Computed values

Q: What does r2SCANh give for AcPaO4 in R-3m, no. 166?
A: The net magnetic moment is 0.0 μB per atom.

Q: What does GGA-PBE give for NdHfN2 in R-3m (remark: 4f moments left out)?
A: The net magnetic moment is 0.0 μB per atom.

Q: What does r2SCAN+rVV10 give for cesium tin fluoride in P213, no. 198?
A: The net magnetic moment is 0.0 μB per atom.

Task: estimate the r²SCAN result for CuScS2 in P1, no. 1.
Answer: net magnetic moment 0.0 μB per atom

Q: What does r²SCAN give for YScS2 in R-3m, no. 166?
A: The net magnetic moment is 0.0 μB per atom.

Q: What does r2SCAN+U give for Li2Co2(SO4)3 in P1?
A: The net magnetic moment is 0.0 μB per atom.

Task: estimate the r²SCAN result for TiTaNb in P4/nmm, no. 129.
Answer: net magnetic moment 0.0 μB per atom

Task: estimate the r²SCAN result for ReMn6Ir6 in I4/mmm, no. 139.
Answer: net magnetic moment 0.0 μB per atom